DFT results

Calculations on an ordered monolayer of the carboxylic acid C7H5F9O2 (R-COOH → RCOO* + H*, R = 1H,1H,2H,2H-perfluorohexyl, H* on a surface anion) on bare anatase TiO2(101) (2.07 molecules per nm², 2 per cell) with r2SCAN+rVV10 on rev-vdW-DF2 geometries (remark: this kind of calculation missed its lab check; such changes were mostly too negative) yield a change in work function on coating (the step in the vacuum level, with no band bending) of -0.44 eV.
Calculations on an ordered monolayer of the carboxylic acid C13H23F3O2 (R-COOH → RCOO* + ½ H2, R = 12,12,12-trifluorododecyl) on bare Ag(111) (4.63 molecules per nm², 1 per cell) with r2SCAN+rVV10 on rev-vdW-DF2 geometries (remark: this kind of calculation missed its lab check; such changes were mostly too negative) yield a change in work function on coating of 1.18 eV.